First-principles data

Calculations on triclinic MgZn7S7Te in P1 with MS0 yield a theoretical widest gap in the density of states around EF of 1.562 eV and a theoretical occupied-unoccupied gap of 1.562 eV.
Calculations on a substitutional I impurity at the Se site in monoclinic Pb3SSeTe in P2_1/m (1 of 4 replaced) with optPBE-vdW yield a theoretical widest gap in the density of states around EF of 0.777 eV and a theoretical occupied-unoccupied gap of 0.000 eV.
Calculations on a substitutional Al impurity at the Si site in orthorhombic Cu2SiSSe2 in Cmc2_1 (1 of 6 replaced) with DFT-HSE06 yield a theoretical widest gap in the density of states around EF of 1.749 eV and a theoretical occupied-unoccupied gap of 0.000 eV.
With sX-LDA, we obtain for ScAg3As2O7N in Cm (far pair) (remark: doubtful: a hybrid seldom loses a moment, so this one has probably kept a false state from its start) a theoretical widest gap in the density of states around EF of 1.975 eV, a theoretical occupied-unoccupied gap of 1.975 eV, a M_tot per cell of 0.000 μ_B and a maximum site-projected spin moment of 0.724 μ_B.